crystal & system & functional & remark & potential energy with respect to the substrate at rest and the projectile at infinite separation [eV] \\
\hline
W(100) without adsorbates & one impact of a neutral 25 eV He atom, at normal incidence, lateral offsets 1.21 Å and 1.58 Å from two W atoms at the top, surface at 0 K, at F_max on the projectile & PBEsol on r2SCAN geometries & not checked against measurements; one trajectory, not a mean & 20.34 \\
clean Si₀.₅Ge₀.₅(100) p(2x2) slab with tilted dimers & one impact of a neutral 50 eV Ar atom, at normal incidence, lateral offsets 0.68 Å from Ge (4.4 Å down from the top) and 1.25 Å from Si (5.8 Å down from the top), surface at 0 K, at F_max on the projectile & r²SCAN & not checked against measurements; one trajectory, not a mean & 32.65 \\
Mo(110) without adsorbates & one impact of a neutral 75 eV Ar atom, normal incidence, impact parameter 0.87 Å to a topmost Mo and 0.84 Å to a second Mo 2.1 Å below the top, T = 0 K, at maximum force on the projectile & PBEsol on r2SCAN geometries & not checked against measurements; one trajectory, not a mean & 32.42 \\
restructured model of amorphous Si₃N₄ containing NH₂ and NH & one impact of a neutral 25 eV H atom, incident along the normal, aimed at a point 0.1 Å from the highest Si atom, on a line that passes 0.60 Å from H 0.7 Å above the top and 0.66 Å from N at the top, slab at 0 K, at the moment of the greatest force on the projectile & r2SCAN+rVV10 on r2SCAN geometries & not checked against measurements; one trajectory, not a mean; a learned potential made the glass & 18.66 \\